Within GGA-PBEsol, silicon atoms randomly occupying calcium lattice sites in CaSi (Cmcm) (6.2 per 100 lattice sites, or 12% of the Ca sites) (remark: many defects may have changed form on relaxing) is found to have a DOS at E_F of 0.37 states/(eV atom).
Within RPBE on rescaled r²SCAN geometries, a free-standing [110] nanowire (d = 1.36 nm) of Al₃Zr (I4/mmm) (D023 structure, 48 atoms per repeat, as Al36Zr12) (remark: functionals differ widely on its moments; its moments gain little, and may vanish with more k-points) is found to have a DOS at E_F of 0.589 states/(eV atom).
a-Ti₇₂B₁₈N₁₀ (melt-quenched) was studied in LDA on PBEsol geometries (remark: a learned potential made the glass), where its DOS at E_F equals 0.98 states/(eV atom).
Within PBEsol + non-self-consistent spin-orbit coupling on rescaled r²SCAN geometries, a free-standing [0001] nanowire (d = 1 nm) of Re (P6₃/mmc) (24 atoms per repeat) is found to have a DOS at E_F of 1.26 states/(eV atom).